Calculated properties

Ni-Mo compound NiMo2 (space group I4/mmm), in the TiMo2 lattice
functional: DFT-LDA
remark: doubtful
Fermi velocity averaged over the Fermi surface: 1.973 10⁵ m/s

HfSi3O8 (space group P2)
functional: HSE06@PBE
calculated lowest direct band-gap energy E_dir: 6.727 eV

Nb-Cu compound NbCu (space group R-3m)
functional: WC
near-Fermi-level density of states (DOS, window half-width ≈ 0.2 eV): 0.893 states/eV per atom

Sn4Ge7Si (space group P3m1)
functional: DFT-LDA
V/N: 25 A^3/atom

tin silicide SnSi3 (space group Fmm2), under biaxial strain of -1.5% in the (010) plane
functional: GGA-PBE
remark: without LO-TO splitting
highest optical phonon frequency at Γ: 476 cm⁻¹

cinnabar-phase cadmium telluride
functional: Stillinger-Weber (force field)
Θ_D (elastic): 104.1 K
experimental value: CdTe (sphalerite, F-43m): Debye temperature = 163 K (0 K)

AgInOTe (space group P3m1), in the YAgOTe lattice
functional: GGA-PBEsol
average nearest-neighbor distance: 2.369 Å
mean bond length between the In site and its 3 nearest neighbours: 2.315 Å

CrTi3ZrN5 (space group I4mm)
functional: HSE
calculated VBM–CBM gap: 0.0 eV